Calculations on Ru growth on Ru(0001) by thermal ALD with EBBDRu followed by N$_{2}$O (doses: 10 Pa for 2 s then 100 Pa for 10 s, with 5 s purges, PhEt: ethylbenzene) with a mean-field microkinetic model on RPBE//rev-vdW-DF2 (worse than guessing on published processes) (remark: this model missed its lab check; the precursor already loosens a ligand as it lands; the model has no sink for the precursor's carbon, so any that stays limits growth; self-limited growth) yield a net Ru GPC at 400 °C of 0.80 atoms/nm².